formula & theory & remark & thermochemical threshold at 0 K [eV] \\
\hline
gas-phase electron-impact dissociative ionization InHI + e⁻ → H⁺ + InI + 2e⁻ & CCSD(T)//ωB97X-D3(BJ) & not checked against measurements & 14.42 \\
the gas-phase dissociative ionization e⁻ + GaMe(O2CH) → GaMe⁺ + O2CH + 2 e⁻ & r2SCAN-D4//ωB97X-D3(BJ) & not checked against measurements & 10.85 \\
the gas-phase dissociative ionization e⁻ + AsH2(NH2) → AsH2 + NH2⁺ + 2 e⁻ & PBE0-D3(BJ)//ωB97X-D3(BJ) & not checked against measurements & 13.73 \\
gas-phase dissociative ionization e⁻ + Ti(NMe2)(OH)3 → Ti(NMe2)(OH)2 + OH⁺ + 2 e⁻ & r2SCAN-D4//ωB97X-D3(BJ) & not checked against measurements & 17.69 \\